First-principles data

[LAK on r2SCAN geometries] gallium zinc oxide (amorphous, 5 Ga per 1 Zn), O atom (bonded to 3 Ga; 3.75 Å from the defect) at an O vacancy (charge +2; the missing O was bonded to 4 Ga; nearest metals Ga at 2.0 Å, Ga at 2.1 Å, Ga at 2.3 Å, Ga at 2.4 Å and Ga at 3.6 Å) (remark: such values missed their lab check; a learned potential made the glass): ¹⁷O quadrupole coupling constant (C_Q) = 4.97 MHz